CuTlSSe (#25) by PET-MAD-S 1.6 (machine-learned potential) => formation energy -0.32 eV per atom
HfTaC<sub>2</sub> (#123) by DFT-r2SCAN => formation energy -0.97 eV per atom
SnCSi2O8 (P3m1) by revPBE+D3(BJ) (remark: doubtful: it includes the strain energy of another functional's geometry) => formation energy -1.71 eV per atom
Al<sub>6</sub>C<sub>3</sub>As<sub>2</sub> (#166) by MACE-MPA-0 (machine-learned potential) => formation energy -0.09 eV per atom
SrPbNi<sub>4</sub>O<sub>6</sub> (#65) by DFT-PBE => formation energy -1.11 eV per atom
orthorhombic perovskite TbNiO<sub>3</sub> by PBE+U => formation energy -2.51 eV per atom
Sn4C3Ge (P3m1) by rVV10 => formation energy 0.75 eV per atom
Sn<sub>2</sub>Si<sub>4</sub>C<sub>3</sub>Ge<sub>3</sub> (#156) by DFT-PBEsol (remark: doubtful: it includes the strain energy of another functional's geometry) => formation energy 0.42 eV per atom